Simulation summary

Compound & Space group & Case & Theory & Calculated band gap [eV] & lab value \\
\hline
wurtzite CdS & P63mc & - & DFT-LDA & 0.94 & band gap 2.42 eV (bulk) \\
ZrGe$_3$O$_8$ & C222 & - & DFT-LDA & 2.15 & - \\
Zn2SeTe & P3m1 & +4.5% shear strain between [11-20] and [1-100] & HSE06@PBE & 1.07 & unstrained ZnSe0.5Te0.5 (alloy, F-43m): band gap 2.12 eV \\
InAl$_3$Sb$_4$ & Amm2 & uniaxial strain ε = -1% along [001] & DFT (PBEsol) & 0.65 & - \\
tetragonal BTO & - & uniaxial strain ε = -2.4% along [110] & HSEsol & 3.24 & unstrained BaTiO3 (P4mm): band gap 3.4 eV \\
CoNiTe2 & P-3m1 & -1% uniaxial strain along [0001] & DFT-LDA & 0.00 & - \\
InGa$_7$Se$_7$S & P3m1 & uniaxial strain ε = +1% along [11$\bar{2}$0] & PBE0@PBE & 2.02 & - \\
zinc-blende ZnS & F$\bar{4}$3m & biaxial ε$_∥$ = +0.5%, (111) plane & HSE06@PBE & 3.35 & unstrained ZnS (zincblende, F-43m): band gap 3.68 eV (300 K) \\